According to AM05, LiPdGa2 [Fm-3m, No. 225] has a lowest q = 0 optical phonon frequency ν_opt (minus sign if imaginary) of 136.4 cm-1. According to PET-OMAD-S (machine-learned potential), D022 TiAl3 [I4/mmm, No. 139] (pressure: 6 GPa) has a lowest q = 0 optical phonon frequency ν_opt (minus sign if imaginary) of 219.6 cm-1.